Simulation summary

the reaction CH2CH* → CH2* + CH* on Co(0001) / harmonic transition-state theory on RPBE//rev-vdW-DF2 / log10(kf/s⁻¹) at 200 °C 4.0 / log10(kf/s⁻¹) at 300 °C 5.6 / log10(kf/s⁻¹) at 400 °C 6.7 / log10 of the site-normalized backward rate constant in s⁻¹ at unit coverages, 300 °C 6.8
reaction Al(N(CH3)2)2(iPr-amd)* → Al(N(CH3)2)2* + iPr-amd* on Al/Ni-terminated NiAl(110), iPr-amd: N,N'-diisopropylacetamidinate / harmonic transition-state theory on r²SCAN+rVV10//rev-vdW-DF2 (remark: the same calculation in rev-vdW-DF2 missed its lab check on barriers; the barrier may be too low, as DFT didn't follow the whole path) / log10(kf/s⁻¹) at 200 °C 5.7 / log10(kf/s⁻¹) at 300 °C 6.8 / log10(kf/s⁻¹) at 400 °C 7.6 / log10 of the site-normalized backward rate constant in s⁻¹ at unit coverages, 300 °C 4.4 / log₁₀ of the surface reaction probability per collision from the gas phase at 300 °C 0.0
*Mo(C2H5) → *Mo + *C2H5 on Mo(110) / harmonic transition-state theory on rev-vdW-DF2 (remark: this method missed its lab check on barriers) / log10(kf/s⁻¹) at 200 °C 11.0 / log10(kf/s⁻¹) at 300 °C 11.3 / log10(kf/s⁻¹) at 400 °C 11.5 / log10 of the site-normalized backward rate constant in s⁻¹ at unit coverages, 300 °C 8.4
the reaction CHCHCHC* → CCHCHC* + H* on Ir(111) / harmonic transition-state theory on RPBE//rev-vdW-DF2 / log10(kf/s⁻¹) at 200 °C 10.3 / log10(kf/s⁻¹) at 300 °C 10.8 / log10(kf/s⁻¹) at 400 °C 11.2 / log10 of the site-normalized backward rate constant in s⁻¹ at unit coverages, 300 °C 7.7
elementary step AlF2* + * → AlF* + F* on W(110) / harmonic transition-state theory on rev-vdW-DF2 (remark: this method missed its lab check on barriers) / log10(kf/s⁻¹) at 200 °C 7.7 / log10(kf/s⁻¹) at 300 °C 8.6 / log10(kf/s⁻¹) at 400 °C 9.2 / log10 of the site-normalized backward rate constant in s⁻¹ at unit coverages, 300 °C 10.4
the reaction SiN* → N* + Si* on Ru(10-15) / harmonic transition-state theory on rev-vdW-DF2 (remark: this method missed its lab check on barriers) / log10(kf/s⁻¹) at 200 °C 4.9 / log10(kf/s⁻¹) at 300 °C 6.3 / log10(kf/s⁻¹) at 400 °C 7.3 / log10 of the site-normalized backward rate constant in s⁻¹ at unit coverages, 300 °C 0.5
dissociation of cyclo[CCHCHCHCHCH]* into cyclo[CCCHCHCHCH]* and H* on Si-terminated C54-TiSi2(111) / harmonic transition-state theory on rev-vdW-DF2 (remark: this method missed its lab check on barriers) / log10(kf/s⁻¹) at 200 °C 1.1 / log10(kf/s⁻¹) at 300 °C 3.2 / log10(kf/s⁻¹) at 400 °C 4.6 / log10 of the site-normalized backward rate constant in s⁻¹ at unit coverages, 300 °C 1.6
AlHI* → AlI* + H* on Al/Sc-terminated Al3Sc(111) / harmonic transition-state theory on r²SCAN+rVV10//rev-vdW-DF2 (remark: the same calculation in rev-vdW-DF2 missed its lab check on barriers; no saddle, as the path falls straight to the products) / log10(kf/s⁻¹) at 200 °C 10.0 / log10(kf/s⁻¹) at 300 °C 10.5 / log10(kf/s⁻¹) at 400 °C 10.9 / log10 of the site-normalized backward rate constant in s⁻¹ at unit coverages, 300 °C 7.8
the reaction MoNI* → MoN* + I* on Mo/N-terminated β-Mo2N(001) / harmonic transition-state theory on r²SCAN+rVV10//rev-vdW-DF2 (remark: the same calculation in rev-vdW-DF2 missed its lab check on barriers) / log10(kf/s⁻¹) at 200 °C 9.5 / log10(kf/s⁻¹) at 300 °C 10.0 / log10(kf/s⁻¹) at 400 °C 10.4 / log10 of the site-normalized backward rate constant in s⁻¹ at unit coverages, 300 °C 11.7
reaction Rh(EtCp)(CO)2* + O* → Rh(EtCp)(CO)* + CO2* on Rh(111) / harmonic transition-state theory on RPBE//rev-vdW-DF2 / log10 k_fwd (s⁻¹ per site, unit coverages) at 200 °C -2.2 / log10 k_fwd (s⁻¹ per site, unit coverages) at 300 °C 0.4 / log10 k_fwd (s⁻¹ per site, unit coverages) at 400 °C 2.2 / log10 of the site-normalized backward rate constant in s⁻¹ at unit coverages, 300 °C -3.3
IrF3* → IrF2* + F* step on the Si-terminated IrSi(011) slab (axes b < a < c) / harmonic transition-state theory on optB88-vdW//rev-vdW-DF2 (remark: the same calculation in rev-vdW-DF2 missed its lab check on barriers; further bonds break past the saddle) / log10(kf/s⁻¹) at 200 °C 12.0 / log10(kf/s⁻¹) at 300 °C 12.2 / log10(kf/s⁻¹) at 400 °C 12.4 / log10 of the site-normalized backward rate constant in s⁻¹ at unit coverages, 300 °C 3.0
reaction Cu(hfac)* + O* → Cu(CF3C(O)CC(CF3)O)* + OH* on Cu(111), hfac: hexafluoroacetylacetonate / harmonic transition-state theory on RPBE//rev-vdW-DF2 / log10 k_fwd (s⁻¹ per site, unit coverages) at 200 °C -11.7 / log10 k_fwd (s⁻¹ per site, unit coverages) at 300 °C -7.5 / log10 k_fwd (s⁻¹ per site, unit coverages) at 400 °C -4.4 / log10 of the site-normalized backward rate constant in s⁻¹ at unit coverages, 300 °C 1.1
dissociation of adsorbed CH3OH into CH2OH* and H* on Si-terminated Mo5Si3(110) / harmonic transition-state theory on r²SCAN+rVV10//rev-vdW-DF2 (remark: the same calculation in rev-vdW-DF2 missed its lab check on barriers) / log10(kf/s⁻¹) at 200 °C 2.8 / log10(kf/s⁻¹) at 300 °C 4.5 / log10(kf/s⁻¹) at 400 °C 5.7 / log10 of the site-normalized backward rate constant in s⁻¹ at unit coverages, 300 °C 2.8 / log₁₀ of the surface reaction probability per collision from the gas phase at 300 °C -5.9